First-principles data

crystal & space group & method & shear modulus [GPa] & elastic modulus (E) [GPa] \\
\hline
B6BaGe2 & R3m, #160 & DFT-r2SCAN & 72 & 172 \\
Ba2H3KO4Ti2 & I4/mmm, #139 & DFT-r2SCAN & 39 & 97 \\
Be2W & P63/mmc, #194 & DFT-r2SCAN & 193 & 452 \\
Ga2PoSi & I-42d, #122 & r²SCAN+rVV10 & 32 & 80 \\
Ag3HfPd2 & P4/mmm, #123 & DFT-PBEsol & 49 & 132 \\
Au2La3Pd7 & P4/mmm, #123 & r²SCAN+rVV10 & 48 & 128 \\
BaFe6Ir2Sb24Th & R-3, #148 & DFT-r2SCAN & 71 & 172 \\
Cu2O4S & Fddd, #70 & r²SCAN+U & 21 & 56 \\
Al2O12Si3Sr3 & Ia-3d, #230 & DFT-r2SCAN & 96 & 240 \\
Pt5AlI2 & I4/mmm & r²SCAN+D4 & 27 & 70 \\
Ga3Zr5 & P63/mcm, #193 & DFT-r2SCAN & 72 & 179 \\
AuO2Y & P2/c, #13 & DFT-r2SCAN & 46 & 122 \\
Cr3LaO6 & Cmcm, #63 & r²SCAN+U & 68 & 175 \\
Sr4MgPd & F-43m & DFT-r2SCAN & 10 & 27 \\
Be15LiPd2 & P3m1, #156 & DFT-r2SCAN & 141 & 310 \\
Bi4Te5S & R-3m & r²SCAN+rVV10 & 19 & 46 \\
LaO3Pd2 & Pmmn, #59 & DFT-r2SCAN & 27 & 74 \\
CsCl-type MgRh & - & DFT-r2SCAN & 66 & 170 \\
Mn3Cu2As3 & I4/mmm & DFT-r2SCAN & 35 & 92 \\
Pa3Ge & Pm-3m & DFT-PBEsol & 54 & 140 \\
Hf3Be4C5 & R-3m & DFT-r2SCAN & 210 & 482 \\
As2Te2Se & R-3m & r²SCAN+rVV10 & 23 & 57 \\
HfP2S6 & R3, #146 & r²SCAN+rVV10 & 15 & 37 \\
B4ReRu & Pmma, #51 & DFT-r2SCAN & 256 & 612 \\
LiSi3As3 & C2/m & r²SCAN+rVV10 & 22 & 54 \\
majindeite (Mg2Mo3O8) & - & r²SCAN+U & 84 & 219 \\
CoFeN2 & P-4m2, #115 & DFT-r2SCAN & 53 & 141 \\
Nb2V & P-3m1, #164 & r²SCAN+D4 & 32 & 89 \\
Hf2RhIr & Cmcm & DFT (LDA) & 72 & 195 \\
CrNi6O8 & Fm-3m, #225 & r²SCAN+U+rVV10 & 92 & 237 \\
Cu3GaS4 & P-43m, #215 & DFT-r2SCAN & 28 & 76 \\
GeS2Sc3 & Immm, #71 & DFT-r2SCAN & 66 & 160 \\